HSE06 ΔSCF on r²SCAN+rVV10 geometries gives a Mg atom (in C5H5MgO3; bonded to C, and to 3 O of the surface) of the adsorbed product of the step O-Mg(C5H5)* + O3 → O-Mg(C5H5O3)* (earlier: MgCp2 binds at O-H and loses Cp as CpH) on hydroxylated MgO(111) (13.1 bridging OH/nm²) (adsorption density 1.09 nm⁻²) (remark: its lab check passed, but had no case like this; its calibration, in a metal, may not carry over; the product may have lower forms) a Mg 2p3/2 binding energy (referenced to the vacuum level of the adsorbate-free surface, calibrated to one measured line) of 52.21 eV.
PBEsol ΔSCF on r²SCAN+rVV10 geometries gives a Mg atom (bonded to 3 C, and to 3 Co of the surface) of intact adsorbed MgCp2 on pristine Co(0001) (adsorption density 1.19 nm⁻²) (remark: its lab check passed, but had no case like this; partly dissociated, with a bond stretched by over 18%; its calibration, in a metal, may not carry over; at best metastable, as a reacted form is lower) a binding energy of the Mg 2p3/2 photoemission line (zero at the Fermi level, calibrated using one measured line) of 49.93 eV.